{"formula": "V3Si on Si(111), with segregated P", "xc": "r2SCAN", "interface energy [J/m²]": 0.54}
{"formula": "V2AlC in contact with 4H-SiC (000-1)", "xc": "r2SCAN", "interface energy [J/m²]": 0.40}
{"formula": "CoSi2 in contact with Si (100), with interfacial As", "xc": "r2SCAN", "interface energy [J/m²]": 1.17}
{"formula": "ScSi in contact with InAs (110)", "xc": "r2SCAN", "interface energy [J/m²]": -0.36}
{"formula": "IrGa in contact with AlGaAs2 (001)", "xc": "r2SCAN", "interface energy [J/m²]": 0.67}
{"formula": "TaC in contact with 3C-SiC (100)", "xc": "r2SCAN", "interface energy [J/m²]": 2.34}
{"formula": "NbAu2 in contact with GaAs (110)", "xc": "r2SCAN", "interface energy [J/m²]": 1.17}
{"formula": "Sc3Si5 in contact with Si (110), with interfacial Pd", "xc": "r2SCAN", "interface energy [J/m²]": 0.33}
{"formula": "Zr5Pb3 in contact with Ge (100)", "xc": "r2SCAN", "interface energy [J/m²]": -0.34}
{"formula": "TiRe in contact with AlN (10-10)", "xc": "r2SCAN", "interface energy [J/m²]": 2.00}
{"formula": "AuGa in contact with β-Ga2O3 (001)", "xc": "r2SCAN", "interface energy [J/m²]": 1.10}
{"formula": "ZrSi2 in contact with 4H-SiC (0001)", "xc": "r2SCAN", "interface energy [J/m²]": 1.79}
{"formula": "TiPt8 in contact with GaN (0001)", "xc": "r2SCAN", "interface energy [J/m²]": 0.68}
{"formula": "Gd on CdS(000-1)", "xc": "r2SCAN", "interface energy [J/m²]": -4.12}
{"formula": "Hf5Si3 in contact with Ga2AsP (001)", "xc": "r2SCAN", "interface energy [J/m²]": 0.44}
{"formula": "ScRh3 in contact with Si (100)", "xc": "r2SCAN", "interface energy [J/m²]": -1.38}
{"formula": "K in contact with InP (110)", "xc": "r2SCAN", "interface energy [J/m²]": -0.09}
{"formula": "RuZn3 in contact with Ge (111)", "xc": "r2SCAN", "interface energy [J/m²]": 0.97}
{"formula": "Zr5Si3 in contact with Si (100), with interfacial Ca", "xc": "r2SCAN", "interface energy [J/m²]": 0.70}
{"formula": "VAu2 in contact with AlGaN2 (000-1)", "xc": "r2SCAN", "interface energy [J/m²]": 1.58}
{"formula": "Hf5Ge3 in contact with 6H-SiC (0001)", "xc": "r2SCAN", "interface energy [J/m²]": 1.80}
{"formula": "Pt on AlP(110)", "xc": "r2SCAN", "interface energy [J/m²]": -1.46}
{"formula": "AuSn in contact with Ge (111)", "xc": "r2SCAN", "interface energy [J/m²]": 0.54}
{"formula": "Be5Au on Si(110)", "xc": "r2SCAN", "interface energy [J/m²]": 0.96}
{"formula": "Ti3Pt5 on AlN(0001)", "xc": "r2SCAN", "interface energy [J/m²]": 2.25}
{"formula": "Nb2AlC on AlSb(001)", "xc": "r2SCAN", "interface energy [J/m²]": 1.22}
{"formula": "TaNi3 in contact with AlGaN2 (0001)", "xc": "r2SCAN", "interface energy [J/m²]": 2.68}
{"formula": "Cr3Ga on ZnS(001)", "xc": "r2SCAN", "interface energy [J/m²]": 1.58}
{"formula": "Pd2Ge in contact with AlGaN2 (0001)", "xc": "r2SCAN", "interface energy [J/m²]": 1.84}
{"formula": "PtSn4 in contact with Ga2AsSb (001)", "xc": "r2SCAN", "interface energy [J/m²]": 0.53}
{"formula": "TiSi in contact with Si (111), with interfacial Hf", "xc": "r2SCAN", "interface energy [J/m²]": 0.82}
{"formula": "Pt2Ge in contact with Si (111)", "xc": "r2SCAN", "interface energy [J/m²]": -1.56}